Computed values

formula; case; theory; remark; log10 P at 200 °C for that cell (dilute-gas permeability P in mol/(m·s·Pa)); log10 P at 400 °C for that cell (dilute-gas permeability P in mol/(m·s·Pa)); log10 P at 900 °C for that cell (dilute-gas permeability P in mol/(m·s·Pa))
low-density a-SiO2; one HF molecule, at one cell's bottleneck, in a ring of 9 Si and 9 O atoms, centred 2.56 Å from the nearest atom of the undisturbed glass, closest contact H to O 2.08 Å; transition-state theory on r²SCAN+rVV10; "not checked against measurements; the glass is a bond-switching model; a lower path may be missing; uncertain by an order of magnitude or more; a real film may be far more permeable"; -12.0; -12.5; -12.9